{"formula": "(2,4-dimethylpentadienyl)(ethylcyclopentadienyl)ruthenium adsorbed on TiN(111), with a full layer of O in the places of the next N, and H on one O in three", "case": "coverage 1.08 per nm², intact", "xc": "vdW-DF2", "remark": "not checked against measurements; an idealized termination", "adsorption energy, negative when adsorption is favourable [eV]": -1.11}
{"formula": "InGaZnO₄ (IGZO)", "sg": "P2/m", "case": "nearest-neighbor Al_Ga–Fᵢ pair, Ga and Zn ordered in rows, charge +2, spin 3/2, about C1 symmetry, nucleus: O with 1 Ga at 1.85 Å and 1 Al at 1.96 Å, with the most spin", "xc": "PBEsol on HSE06 geometries", "isotropic hyperfine parameter a for ¹⁷O [MHz]": -8.00, "b(¹⁷O) in A∥ = a + 2b [MHz]": -24.1, "¹⁷O quadrupolar coupling constant C_Q [MHz]": -6.12, "integrated spin magnetization in the atom's Voronoi volume [electrons]": 0.484}
{"formula": "AlN (aluminum nitride)", "case": "B_Al, lowest-energy configuration for each charge state", "xc": "HSE06", "remark": "not checked against measurements", "lowest principal elastic dipole moment at charge 0 (positive sign: defect expands the lattice) [eV]": -14.1, "middle principal value of the elastic dipole tensor P_ij at q = 0 (positive = expands the crystal) [eV]": -14.1, "largest eigenvalue of the defect force-dipole tensor at charge 0 (positive when the defect expands the lattice) [eV]": -12.7}
{"formula": "ordered Ge₀.₂₅Si₀.₇₅", "sg": "P4̄m2", "case": "Gd_Si, at the 2g position of the ordered alloy, a site surrounded by 2 Si and 2 Ge atoms at 2.38 Å on average", "xc": "HSE06", "remark": "this method missed its lab check", "highest stable charge q [e]": 1, "lowest stable charge state [e]": -1}
{"formula": "gaseous AlCl2(OSiH3)", "case": "name: dichloro(siloxo)aluminium", "xc": "ωB97X-D3(BJ)", "Al–Cl distance (center to ligand) [Å]": 2.070, "r(Al-O) [Å]": 1.663, "Cl–Al–Cl interatomic angle [deg]": 119, "Cl–Al–O angle [deg]": 120}
{"formula": "otherwise hydrogen-covered germanium (110) surface", "case": "reaction SnH4(g) → SnH3* + H* (dissociative adsorption) at two bonded surface atoms (bare Ge and bare Ge), 1.36 nm² slab cell", "xc": "HSE06-D3(BJ)//r2SCAN+rVV10 with a CCSD(T) cluster correction", "remark": "not checked against measurements", "adsorption energy before reaction (negative if bound) [eV]": -0.51, "E(product) − E(separated reactants) [eV]": -2.16}
{"formula": "gas-phase reaction SiH3(NHtBu) → SiH3 + NHtBu", "xc": "PBE0-D3(BJ)", "remark": "not checked against measurements", "bond dissociation enthalpy at 298 K [kJ/mol]": 384.0, "molar reaction entropy Δ_rS_m at 298 K and 1 bar [J/(mol K)]": 170}
{"formula": "am-Al₂O₃ with a surface OH concentration of 7.2 per nm²", "case": "N atom (bonded to 2 C and Si, and to Al of the surface) of intact adsorbed SiH(NMe2)3, adsorbed at an areal density of 0.90/nm²", "xc": "r2SCAN ΔSCF on r2SCAN+rVV10 geometries", "remark": "not checked against measurements; one small patch, and a learned potential made the glass; the surface is metastable, as it has a lower form", "N 1s XPS chemical shift vs. gas-phase SiH[N(CH3)2]3 (N bonded to 2 C and Si) [eV]": 1.22, "N 1s core-level shift in the initial-state approximation, referenced to N bonded to 2 C and Si in gaseous HSi(NMe2)3 [eV]": 2.26, "final-state (screening) part of the N 1s shift (relative to N bonded to 2 C and Si in gaseous SiH(NMe2)3) [eV]": -1.04}
{"formula": "H-covered Si(001)-2×1", "case": "reaction SiH4(g) + H* → SiH3* + H2(g) (exchange with a surface group; the two bonds swap partners) at a surface Ge atom next to Ge, 2.36 nm² cell", "xc": "ωB97M-V//r2SCAN+rVV10 with a CCSD(T) cluster correction", "remark": "not checked against measurements", "activation barrier relative to the adsorbed state [eV]": 2.74, "apparent barrier referenced to separated reactants [eV]": 2.48, "ΔE‡_rev (adsorbed products) [eV]": 2.79, "energetic span of the reaction path, desorption included (largest rise from any state to a later one) [eV]": 2.74}
{"formula": "tetragonal (P42/nmc) ZrO₂:Sc with Sc at a cation-site fraction of 6.25% and compensating V_O at an O-site fraction of 1.56%", "case": "epitaxially strained to the (111) plane of the polar phase at +1% biaxial strain, in its own lowest-energy orientation, single Zr₃₀Sc₂O₆₃ SQS", "xc": "r2SCAN+rVV10", "remark": "not checked against measurements", "calculated band gap (counting any defect levels) [eV]": 4.44}
{"formula": "gaseous RuCpCl(CO)2", "xc": "ωB97M-V//PBE0-D3(BJ)", "spin multiplicity 2S+1 of the electronic ground state": 1}
{"formula": "one boron atom incorporated on the nickel sublattice of NiAl at 0.2 Å below the Al/Ni-terminated (110) face", "xc": "rev-vdW-DF2", "remark": "this method missed its lab check on pure metals", "B-for-Ni substitutional energy with μ(B) = E(BH₃, gas) − (3/2)E(H₂, gas) and μ(Ni) = E(FM bulk Ni) per atom [eV]": 1.11, "seg. energy (ref. like site at depth 4.2 Å, negative favors this site) [eV]": -0.59}